Calculated properties

r2SCAN meta-GGA run on V5Cr6Mn (Cmmm) finished: volume magnetization μ_0M = 0.20 T, spin polarization at E_F = -66 %
r2SCAN meta-GGA run on AgGa (No. 166) finished: reflectivity at 450 nm = 78 %, reflectivity at 550 nm = 79 %, reflectivity at 633 nm = 80 %, reflectivity at 650 nm = 80 %
r2SCAN meta-GGA run on CoGa3Ti12 (No. 25) finished: closest Ti–Co contact distance = 2.62 Å, Ti–Ti nearest-neighbor distance = 2.67 Å, closest Ti–Ga contact distance = 2.82 Å
r2SCAN+rVV10 run on SnTe2 (No. 139) finished: hyperbolic spectral bandwidth Δ(ħω) = 0.57 eV, mean interband ε″ (800–2500 nm) = 17
r2SCAN+U run on AsCrO5Zn (No. 62) finished: Pugh's ratio B/G = 1.85, longitudinal sound velocity = 5.21 km/s, speed of sound (transverse waves) = 2.92 km/s, average speed of sound = 3.25 km/s, Debye temperature = 424 K, minimum phonon thermal conductivity = 1.2 W/mK
r2SCAN meta-GGA run on Fe2Rh3Al (Cmmm) finished: average Bader charge of Fe = 0.68 e, average Bader charge of Rh = -1.13 e, average Bader charge of Al = 2.02 e
r2SCAN meta-GGA run on PbHg4F10 (I4/m) finished: calculated smallest direct band-gap energy E_g,dir = 2.69 eV, calculated E_gap with SO coupling = 2.00 eV
r2SCAN meta-GGA run on Al2O5Sr2 (No. 46) finished: electron effective mass m_e* along the a direction = 0.49 mₑ, b-axis electron effective mass = 0.51 mₑ, m_e*[001] = 0.54 mₑ
r2SCAN meta-GGA run on InNi2Pt (No. 119) finished: total spin magnetization with SOC = 0.96 μB per formula unit
HSE06 hybrid DFT run on BaCo2Fe6O24Sr7 (No. 38) finished: calculated electronic band gap = 0.00 eV
r2SCAN+rVV10 run on AuBa2Se5Sn (No. 36) finished: N(E_F) = 0.22 per eV per atom
r2SCAN shifted to the HSE06 gap run on AgN2P (No. 122) finished: zero-frequency electronic refractive index = 2.25, high-frequency relative permittivity = 5.07, refractive index at a wavelength of 589 nm = 2.30, long-wavelength Δn = 0.037, double refraction for 589 nm light = 0.042, Abbe number V_d = 34